Calculated properties

Calculations on an O atom (bonded to 1 In, 1 Ga and 2 Zn; 2.96 Å from the defect) at an O vacancy holding one H (charge +1; as H on metal; the missing O was bonded to 2 In, 1 Ga and 1 Zn; nearest metals Zn at 1.9 Å, In at 2.2 Å, Ga at 2.4 Å, In at 2.6 Å and Zn at 3.1 Å) in amorphous phase of In-Ga-Zn-O with 2:1:2 cation stoichiometry with DFT (r2SCAN) (remark: not checked against measurements; a learned potential made the glass; without the cell's charged background, about 0.2 eV higher per unit of positive charge; with the core hole its sign may differ) yield an initial-state O 1s binding-energy shift (relative to its element's mean in the defect-free film) of 0.35 eV and an initial-state O 1s binding-energy shift (relative to the same atom without the defect) of 0.10 eV.
With r2SCAN on r2SCAN+rVV10 geometries, we obtain for a surface O atom (bonded to Ga, and to C of the adsorbate; 0.2 Å above the adsorbate-free surface's top heavy atom) beside intact adsorbed CO on pristine surface of amorphous InGaZnO4 (coverage 0.86 per nm²) (remark: one small patch, and a learned potential made the glass; a bond of the surface opens) a Bader charge of O (ground state) of -1.18 e and a Bader charge of O (with the core hole, counting its charge) of -0.70 e.
Calculations on an ordered monolayer of the thiol C6HF5S (R-SH → RS* + H*, R = pentafluorophenyl, H* on a surface anion) on bare monoclinic HfO2(-111) (3.44 molecules per nm², 3 per cell) with rev-vdW-DF2 (remark: this kind of calculation missed its lab check; such tilts were far too large) yield a mean tilt of the tails from the surface normal of 43.3 degrees.
With scalar-relativistic r2SCAN, we obtain for a single gas-phase pair of neutral O and Pd atoms (lowest electronic state found) a highest occupied orbital energy (0.5 Å apart) of -5.13 eV, a highest occupied orbital energy (0.6 Å apart) of -5.36 eV, a highest occupied orbital energy (0.7 Å apart) of -5.17 eV, a highest occupied orbital energy (0.8 Å apart) of -5.07 eV, a highest occupied orbital energy (0.9 Å apart) of -5.02 eV and a highest occupied orbital energy (1 Å apart) of -4.87 eV.
Calculations on an O atom (neighbours Ga at 1.86 Å (which has 3 O), Zn at 1.88 Å (3 O), Zn at 2.01 Å (4 O), In at 2.60 Å (6 O); 2.75 Å from the defect) at an O vacancy (charge +1; the missing O was bonded to 1 In, 1 Ga and 1 Zn; nearest metals Zn at 1.7 Å, Ga at 1.9 Å, In at 2.7 Å, Zn at 3.3 Å and Zn at 3.3 Å) in amorphous phase of In-Ga-Zn-O with 5:1:6 cation stoichiometry with HSE06 on r2SCAN geometries (remark: a learned potential made the glass; it may ionize in a larger cell; this form is never the stable one in HSE06) yield a net s spin on the atom (in its PAW sphere) of 0.005 electrons and a net p spin on the atom (in its PAW sphere) of 0.048 electrons.
With DFT (r2SCAN), we obtain for shear displacement of 1/3[-1100] across the (0001) slip plane in silicon carbide [P63mc] (4H polytype, in the glide set, with 2×10²⁰ free holes per cm³) (remark: not checked against measurements) a unstable stacking fault energy (relaxed only along the normal) of 2987 mJ/m², a fraction of the slip at the energy's maximum (relaxed only along the normal) of 0.5, a greatest restoring stress (relaxed only along the normal) of 53.11 GPa and a fault energy after the whole slip (relaxed only along the normal) of 14.8 mJ/m².
Calculations on a Zn atom (bonded to 4 O at 1.87 to 2.11 Å) in a-GaZnO (Ga:Zn = 1:1) (defect-free, quenched sample 2) with LAK on r2SCAN geometries (remark: such values missed their lab check; a learned potential made the glass) yield a quadrupole coupling C_Q of ⁶⁷Zn of -25.1 MHz.
Calculations on Hf5Si3 [P63/mcm] (r2SCAN structure) with r2SCAN + Boltzmann transport with a constant relaxation time (remark: this method missed its lab check on Hall coefficients for a constant mean free path; the mean Hall coefficient's sign depends on the scattering that is assumed) yield an ordinary weak-field Hall coefficient at 295 K (negative if electron-like) (field along a) of -0.819 ×10⁻¹⁰ m³/C, an ordinary weak-field Hall coefficient at 295 K (negative if electron-like) (field along c) of 6.42 ×10⁻¹⁰ m³/C and an ordinary weak-field Hall coefficient at 295 K (negative if electron-like) (averaged over directions) of 1.59 ×10⁻¹⁰ m³/C.
Calculations on the reaction Ru(EtCp)2 → C14H17Ru* + H* (by C-H scission; Ru(EtCp)2 = bis(ethylcyclopentadienyl)ruthenium) at a full inhibitor layer of butanethiol (bound by BuSH → C4H9S* + ½ H2; 6.1 per nm²) on bare Co(0001) (1.47 nm² cell, gas at 10 Pa) with transition-state theory on r2SCAN+rVV10 (remark: not checked against measurements; a surface atom is drawn up, over an unknown barrier; from a constrained structure, not a true saddle; the final products' energy is unknown; with estimated vibrations) yield a log10 of the net rate per site in s⁻¹, ignoring competing reactions (150 °C) of -52.4, a log10 of the net rate per site in s⁻¹, ignoring competing reactions (250 °C) of -42.7 and a log10 of the net rate per site in s⁻¹, ignoring competing reactions (350 °C) of -36.0.
Calculations on the gas-phase dissociative electron attachment e⁻ + InMe2(NHMe) → InMe(NHMe)⁻ + CH3 with PBE0-D3(BJ)//ωB97X-D3(BJ) (remark: not checked against measurements) yield a thermochemical threshold energy at 0 K of 1.18 eV.
Calculations on the N(O) defect in theta-aluminum oxide (charge 0, spin 1/2, on the O site with 3 Al at a mean 1.79 Å, about Cs symmetry, nucleus: O with 3 Al at 1.76 to 1.88 Å, 2.61 Å from the atom with the most spin) with hybrid DFT (HSE06) yield a principal ¹⁷O hyperfine value (smallest in size) of -12.5 MHz, a principal ¹⁷O hyperfine value (middle in size) of -12.6 MHz, a principal ¹⁷O hyperfine value (largest in size) of -41.2 MHz and a core-polarization part of the isotropic ¹⁷O hyperfine coupling of 7.54 MHz.
With rev-vdW-DF2, we obtain for SiCl4 on Si-terminated RhSi(011) in the MnP structure, indexed with b < a < c (remark: this method missed its lab check on binding energies) a harmonic free energy of adsorption at 10 Pa (200 °C) of 0.74 eV, a harmonic free energy of adsorption at 10 Pa (300 °C) of 0.97 eV and a harmonic free energy of adsorption at 10 Pa (400 °C) of 1.19 eV.
With scalar-relativistic r2SCAN, we obtain for a single gas-phase pair of neutral Fe and Ta atoms (lowest electronic state found) a highest occupied orbital energy (1.3 Å apart) of -3.44 eV, a highest occupied orbital energy (1.4 Å apart) of -3.48 eV, a highest occupied orbital energy (1.5 Å apart) of -3.54 eV, a highest occupied orbital energy (1.6 Å apart) of -3.60 eV and a highest occupied orbital energy (1.8 Å apart) of -3.75 eV.
With RPBE on r2SCAN geometries, we obtain for vacancy-assisted silicon migration in titanium mononitride [Fm-3m] (on N's site, paired with a vacancy of N) (remark: not checked against measurements; activation energies built on it missed their lab check) a migration barrier (in all three dimensions) of 2.49 eV and a top of the highest hop in which the guest moves (above the lowest guest-vacancy pair) of 2.49 eV.
With B2GP-PLYP-D3(BJ)//ωB97X-D3(BJ), we obtain for the gas-phase dissociative electron attachment e⁻ + Si(NH2)(NMe2)3 → Si(NMe2)3⁻ + NH2 (remark: not checked against measurements) a thermochemical threshold energy at 0 K of 3.75 eV.
With DFT (PBEsol), we obtain for SrHfO3 crystallized in a perovskite lattice ((110) film at +2% biaxial strain, space group Pnma, pseudocubic axes a ≤ b, single domain at 0 K and fixed strain) (remark: not checked against measurements) a mean static permittivity of 35.5, a static permittivity normal to the film of 29.2, a static permittivity along a of 31.0, a static permittivity along b of 31.0 and a static permittivity along c of 44.4.